Simulation summary

Ir3Ge (space group I4/mcm) / PET-OMat-S (machine-learned potential) / C44: 90.31 GPa / VRH Poisson's ratio: 0.333 / polycrystalline longitudinal elastic wave velocity vl: 4.723 km s⁻¹ / S-wave velocity of the polycrystalline material: 2.366 km s⁻¹ / elastic-constant Debye temperature TD: 323.2 K
MgYSc (space group P4/nmm) / PET-MAD-S 1.6 (machine-learned potential) / C44: 37.23 GPa / VRH Poisson's ratio: 0.327 / polycrystalline longitudinal elastic wave velocity vl: 4.446 km s⁻¹ / S-wave velocity of the polycrystalline material: 2.257 km s⁻¹ / elastic-constant Debye temperature TD: 250.6 K
ordered Mg0.2Zn0.8O (space group R3m, no. 160) / MACE-MPA-0 (machine-learned potential) / C44: 37.08 GPa / VRH Poisson's ratio: 0.347
Ni4Cu (space group I4/mmm, no. 139) / MACE-MPA-0 (machine-learned potential) / C44: 124.5 GPa / VRH Poisson's ratio: 0.309 / polycrystalline longitudinal elastic wave velocity vl: 5.783 km s⁻¹ / S-wave velocity of the polycrystalline material: 3.041 km s⁻¹ / elastic-constant Debye temperature TD: 453.4 K
NaAuC2 (space group P4/mmm, no. 123) / SOGGA / C44: 2.50 GPa / VRH Poisson's ratio: 0.288
AgHg2GaS4 (space group I-42m) / DFT (PBEsol) / C44: 25.18 GPa / maximum zone-centre vibrational frequency of the computational cell: 326.2 cm^-1 / VRH Poisson's ratio: 0.372 / polycrystalline longitudinal elastic wave velocity vl: 3.766 km s⁻¹ / S-wave velocity of the polycrystalline material: 1.700 km s⁻¹ / elastic-constant Debye temperature TD: 200.2 K
Sr2PdZn (space group R3m, no. 160) / SevenNet-0 (machine-learned potential) / C44: 1.38 GPa / VRH Poisson's ratio: 0.392
TiTaW2Mo4 (space group R-3m) / PET-OMat-S (machine-learned potential) / C44: 89.66 GPa / VRH Poisson's ratio: 0.342
LaRhGa (space group P-62m, no. 189) / PET-MAD-S 1.6 (machine-learned potential) / C44: 39.48 GPa / VRH Poisson's ratio: 0.341 / polycrystalline longitudinal elastic wave velocity vl: 3.334 km s⁻¹ / S-wave velocity of the polycrystalline material: 1.639 km s⁻¹ / elastic-constant Debye temperature TD: 200.0 K
Co5Pd (space group P4/mmm, no. 123) / SevenNet-l3i5 (machine-learned potential) / C44: 112.6 GPa / VRH Poisson's ratio: 0.314 / polycrystalline longitudinal elastic wave velocity vl: 5.152 km s⁻¹ / S-wave velocity of the polycrystalline material: 2.683 km s⁻¹ / elastic-constant Debye temperature TD: 391.8 K
Ni4S (space group P-421c, no. 114) / PET-OMat-S (machine-learned potential) / C44: 42.54 GPa / VRH Poisson's ratio: 0.364 / polycrystalline longitudinal elastic wave velocity vl: 5.471 km s⁻¹ / S-wave velocity of the polycrystalline material: 2.530 km s⁻¹ / elastic-constant Debye temperature TD: 379.5 K
γ-MoC / SevenNet-l3i5 (machine-learned potential) / C44: 144.1 GPa / VRH Poisson's ratio: 0.316 / polycrystalline longitudinal elastic wave velocity vl: 8.193 km s⁻¹ / S-wave velocity of the polycrystalline material: 4.253 km s⁻¹ / elastic-constant Debye temperature TD: 647.4 K; vs experiment: MoC (hexagonal): Poisson's ratio = 0.204; MoC (phase not stated): Debye temperature = 620 K
chalcopyrite CuAlSe2 / PET-OMAD-S (machine-learned potential) / C44: 37.91 GPa / VRH Poisson's ratio: 0.332 / polycrystalline longitudinal elastic wave velocity vl: 4.671 km s⁻¹ / S-wave velocity of the polycrystalline material: 2.344 km s⁻¹ / elastic-constant Debye temperature TD: 282.3 K
SrCa2Zn9 (space group R-3m, no. 166) / PET-OMat-S (machine-learned potential) / C44: 24.04 GPa / VRH Poisson's ratio: 0.302 / polycrystalline longitudinal elastic wave velocity vl: 3.854 km s⁻¹ / S-wave velocity of the polycrystalline material: 2.052 km s⁻¹ / elastic-constant Debye temperature TD: 252.5 K
Cr4Ru (space group I4/m) / MACE-MPA-0 (machine-learned potential) / C44: 106.2 GPa / VRH Poisson's ratio: 0.285 / polycrystalline longitudinal elastic wave velocity vl: 6.418 km s⁻¹ / S-wave velocity of the polycrystalline material: 3.518 km s⁻¹ / elastic-constant Debye temperature TD: 507.6 K
CaNi2Ga2 (space group P4/nmm, no. 129) / PET-OMat-S (machine-learned potential) / C44: 31.89 GPa / VRH Poisson's ratio: 0.393 / polycrystalline longitudinal elastic wave velocity vl: 4.303 km s⁻¹ / S-wave velocity of the polycrystalline material: 1.804 km s⁻¹ / elastic-constant Debye temperature TD: 236.8 K
InSnBr3 (space group R-3, no. 148) / DFT (PBEsol) / C44: 4.22 GPa
LiRhS2 (space group P-3m1, no. 164) / AM05 / C44: 33.60 GPa / VRH Poisson's ratio: 0.263 / polycrystalline longitudinal elastic wave velocity vl: 5.263 km s⁻¹ / S-wave velocity of the polycrystalline material: 2.985 km s⁻¹ / elastic-constant Debye temperature TD: 395.9 K
CoAl3 (space group P42/mnm) / EAM (force field) / C44: 82.14 GPa / VRH Poisson's ratio: 0.301 / polycrystalline longitudinal elastic wave velocity vl: 8.185 km s⁻¹ / S-wave velocity of the polycrystalline material: 4.370 km s⁻¹ / elastic-constant Debye temperature TD: 590.5 K
Ba2SrTiAl2O9 (space group P-3m1, no. 164) / MACE-MPA-0 (machine-learned potential) / C44: 74.82 GPa / maximum zone-centre vibrational frequency of the computational cell: 623.6 cm^-1 / enthalpy of mixing ΔH_mix from the P-3m1 end members Sr3TiAl2O9 and Ba3TiAl2O9: 3.872 meV/atom / VRH Poisson's ratio: 0.281 / polycrystalline longitudinal elastic wave velocity vl: 6.891 km s⁻¹ / S-wave velocity of the polycrystalline material: 3.801 km s⁻¹
RuCuAl3 (space group I4mm, no. 107) / MACE-MPA-0 (machine-learned potential) / C44: 89.26 GPa / VRH Poisson's ratio: 0.292 / polycrystalline longitudinal elastic wave velocity vl: 6.506 km s⁻¹ / S-wave velocity of the polycrystalline material: 3.527 km s⁻¹ / elastic-constant Debye temperature TD: 491.0 K
CrPd4Au4 (space group I4/mmm, no. 139) / MACE-MPA-0 (machine-learned potential) (remark: not the ground state) / C44: 58.05 GPa / VRH Poisson's ratio: 0.363 / polycrystalline longitudinal elastic wave velocity vl: 3.691 km s⁻¹ / S-wave velocity of the polycrystalline material: 1.714 km s⁻¹ / elastic-constant Debye temperature TD: 225.6 K
Pd3V2S8 (space group P-3m1, no. 164) / PET-MAD-S 1.6+D3(BJ) (machine-learned potential) (remark: doubtful: it relaxed to a cell whose proportions differ from the given one's by over 8%) / C44: 12.00 GPa / VRH Poisson's ratio: 0.334
NiCuF6 (space group R-3, no. 148) / PET-OMat-S (machine-learned potential) / C44: 51.30 GPa / VRH Poisson's ratio: 0.155 / polycrystalline longitudinal elastic wave velocity vl: 4.560 km s⁻¹ / S-wave velocity of the polycrystalline material: 2.914 km s⁻¹ / elastic-constant Debye temperature TD: 419.5 K
Zr3Ir2RhGa3 (space group P-62m, no. 189) / PET-OMat-S (machine-learned potential) / C44: 90.38 GPa / VRH Poisson's ratio: 0.312 / polycrystalline longitudinal elastic wave velocity vl: 4.852 km s⁻¹ / S-wave velocity of the polycrystalline material: 2.535 km s⁻¹ / elastic-constant Debye temperature TD: 326.5 K
Mg2LaPt2 (space group I4/mmm, no. 139) / SevenNet-l3i5 (machine-learned potential) / C44: 12.27 GPa / VRH Poisson's ratio: 0.404 / polycrystalline longitudinal elastic wave velocity vl: 3.386 km s⁻¹ / S-wave velocity of the polycrystalline material: 1.362 km s⁻¹ / elastic-constant Debye temperature TD: 166.1 K
AuTlS2 (space group P4/mbm, no. 127) / MACE-MPA-0 (machine-learned potential) / C44: 1.30 GPa / VRH Poisson's ratio: 0.381 / polycrystalline longitudinal elastic wave velocity vl: 1.976 km s⁻¹ / S-wave velocity of the polycrystalline material: 0.867 km s⁻¹ / elastic-constant Debye temperature TD: 96.90 K
LaOAt (space group P4/nmm) / PET-MAD-S 1.6+D3(BJ) (machine-learned potential) / C44: 17.69 GPa / VRH Poisson's ratio: 0.208
YFe2GeP (space group I4mm) / SevenNet-0 (machine-learned potential) / C44: 40.82 GPa / VRH Poisson's ratio: 0.333 / polycrystalline longitudinal elastic wave velocity vl: 5.108 km s⁻¹ / S-wave velocity of the polycrystalline material: 2.556 km s⁻¹ / elastic-constant Debye temperature TD: 345.4 K
LiLuTe2 (space group R-3m, no. 166) / PET-OMAD-S (machine-learned potential) / C44: 20.99 GPa / VRH Poisson's ratio: 0.272 / polycrystalline longitudinal elastic wave velocity vl: 2.913 km s⁻¹ / S-wave velocity of the polycrystalline material: 1.631 km s⁻¹ / elastic-constant Debye temperature TD: 180.8 K
Ti3MoRh2 (space group P4/mmm, no. 123) / SevenNet-0 (machine-learned potential) / C44: 37.80 GPa / VRH Poisson's ratio: 0.417 / polycrystalline longitudinal elastic wave velocity vl: 5.148 km s⁻¹ / S-wave velocity of the polycrystalline material: 1.946 km s⁻¹ / elastic-constant Debye temperature TD: 264.3 K
Y2CSe (space group R-3m, no. 166) / r2SCAN meta-GGA / C44: 76.62 GPa / VRH Poisson's ratio: 0.213 / polycrystalline longitudinal elastic wave velocity vl: 6.022 km s⁻¹ / S-wave velocity of the polycrystalline material: 3.638 km s⁻¹ / elastic-constant Debye temperature TD: 439.6 K